ordered Mg0.4Hg0.2Zn0.4Se (#119) by r2SCAN => atomic volume 25 Å³ per atom
zinc-blende beryllium selenide by PBEsol, with HSE06's band energies => ρ_acoustic/ρ_total for holes, to the nearest 5% 25 %, τ_m (holes) 84 fs, hole mobility along the highest-mobility axis (full matrix elements) 260 cm²/Vs, magnitude of the thermoelectric power α for hole doping of 10¹⁸ cm⁻³ within that model 430 μV K⁻¹, HSE06 valence-band density-of-states mass 0.90 m_0, hole weighted mobility μ_w (mobility × DOS mass^(3/2)) 220 cm²/Vs
RbLaCdTe3 (Cmcm) by r²SCAN+rVV10 => largest principal value of the r2SCAN BTE lattice thermal conductivity tensor at 300 K 1.38 W/m-K
NaMgSb (#129), temperature: 300 by HSE06 => lattice thermal conductivity (LTC) along the highest-LTC direction, HSE06-BTE, 300 K 2.62 W/m-K, isotropic average of κ_l at 300 K in the absence of isotopic disorder (HSE06 Boltzmann transport calculation) 2.30 W/m-K, proportion of heat-carrying phonon scattering due to 4-phonon interactions at 300 K (Peierls-Boltzmann equation, HSE06 hybrid functional) 17.8 %, phonon MFP at 50% of cumulative κ_L at 300 K from the HSE06 Boltzmann transport equation 16.1 nm, κ_lat (a axis, 300 K, HSE06 BTE) 2.62 W/m-K, lattice contribution to the thermal conductivity along b at 300 K (Boltzmann transport, HSE06 hybrid functional) 2.62 W/m-K
rhombohedral aluminium carbide by AMSET without the carriers' screening of phonons (r²SCAN's bands fitted to HSE06's, with spin-orbit coupling) => hole mobility at 900 K (AMSET) 4 cm²/Vs, AMSET power factor S²σ at optimal hole doping at 900 K 13.4 μW/(cm K²), Seebeck coefficient calculated with AMSET at 900 K and a hole concentration of 10¹⁹ cm⁻³ 547 μV K⁻¹, dimensionless figure of merit at 900 K, optimized over hole concentration, for an assumed phonon thermal conductivity 0.76, AMSET hole mobility along the second-best axis at 900 K 5 cm²/Vs, Fröhlich scattering rate for holes in the pristine material at 900 K 248.4 per ps
CuAlSeS (#24) by HSE06 => E_f -0.9 eV/atom
CdInAsS (#160) by r²SCAN's bands fitted to HSE06's (with spin-orbit coupling) => HSE06+SOC band gap of the bands used 0.88 eV
AgScSe2 (#156), temperature: 300, bands: hse06, carriers: electrons, doping: 19 by perturbation theory (r²SCAN) => clamped-ion permittivity ε_∞ used for AMSET transport calculations 8.4
La2Pd2O7 (#227) by r²SCAN+rVV10 => theoretical bandgap 0.8 eV
CaCu5-type YCu5 (#191) by r2SCAN => E_f -0.2 eV/atom
Zr2AsTe (R3m), (01-18) surface by r2SCAN => surface energy per unit area 0.8 J/m^2
CaZn2P2 (#164) by r²SCAN's bands fitted to HSE06's (with spin-orbit coupling) => HSE06+SOC band gap of the bands used 1.51 eV
TiNb3S6 (#182) by r2SCAN => shear modulus G 71 GPa, Young's modulus of elasticity 170 GPa
Cu3AsTe4 (#121) by r2SCAN (remark: without scattering by electrons; metallic, and in good metals electrons carry most of the heat; the lattice part leaves out scattering by electrons, so may be too high) => lattice thermal conductivity along the a axis at 300 K from the Boltzmann transport equation with r2SCAN 6.55 W/m-K, b-axis lattice thermal conductivity at 300 K from the Boltzmann transport equation with r2SCAN 6.55 W/m-K, c-axis κ_lat at 300 K from first-principles Boltzmann transport (r²SCAN) 5.20 W/m-K, Tr(κ_L)/3 of the isotopically pure material at 300 K (BTE, r2SCAN functional) 6.20 W/m-K, largest principal value of the r2SCAN BTE lattice thermal conductivity tensor at 300 K 6.55 W/m-K; vs experiment: Cu3AsTe4 (phase not stated): thermal conductivity 5.9 W/(m K) (300 K)
Sc3SeS2 (#194), (20-21) facet by PBEsol => surface energy per unit area 0.9 J/m^2
PbHg2O4 (#12), temperature: 300 by HSE06 => lattice thermal conductivity (LTC) along the highest-LTC direction, HSE06-BTE, 300 K 8.60 W/m-K, isotropic average of κ_l at 300 K in the absence of isotopic disorder (HSE06 Boltzmann transport calculation) 5.54 W/m-K, proportion of heat-carrying phonon scattering due to 4-phonon interactions at 300 K (Peierls-Boltzmann equation, HSE06 hybrid functional) 12.0 %, phonon MFP at 50% of cumulative κ_L at 300 K from the HSE06 Boltzmann transport equation 26.6 nm, κ_lat (a axis, 300 K, HSE06 BTE) 8.58 W/m-K, lattice contribution to the thermal conductivity along b at 300 K (Boltzmann transport, HSE06 hybrid functional) 4.93 W/m-K